PBEsol predicts that a (11-20) slab of Rh2Zn4GeSi (P-6m2, #187) (film thickness 6.1 Å) has a work function of 4.79 eV.

LDA predicts that the (10-11) surface of AlB2-type TiB2 (P6/mmm) (12.1 Å film) has a work function of 4.88 eV. When TiB2 (P6/mmm) is measured, the work function is 3.95 eV (Richardson constant A = 35 A/cm2/K2, thermionic emission).

HISS gives a (100) surface slab of BaRh2GeP (thickness ≈ 8 Å, Ir substituted for the outermost Rh) a work function of 4.07 eV.

PBEsol gives a (010) slab of intermetallic MnFe4 (Fmmm, #69) (film thickness 7.8 Å) (remark: doubtful) a work function of 4.93 eV.

WC gives a 2D sheet of TaSn3S6Se2 (remark: doubtful) a work function of 5.44 eV.

PBEsol gives the (10-11) surface of RuIr2Si2 (P-3m1) (11.4 Å film) a work function of 4.83 eV.

TASK predicts that the (010) surface of AuSn (Pnma) (10.7 Å film) has a work function of 4.15 eV.

r²SCAN+D3(BJ) predicts that a sheet of PtPd2Te3Se3 (R3) (3 layers) (remark: doubtful) has a work function of 4.54 eV.

PBEsol gives the (110) surface of V3Rh7 (C2/m) (14.5 Å film) a work function of 4.75 eV.

HSE12 gives a 2D sheet of tin titanium niobium sulfide SnTiNb2S8 (Cm, #8) (1 layer thick) a work function of 5.99 eV.

LDA predicts that a (101) surface slab of intermetallic Pd2AgCu3 (thickness ≈ 8 Å, indexed as {310} in the underlying cubic cell, Au substituted for the outermost Cu) has a work function of 5.06 eV.

HSE06 gives the (0001) surface of RhCu3Ga3 (P63/m) (8.2 Å film) a work function of 4.64 eV.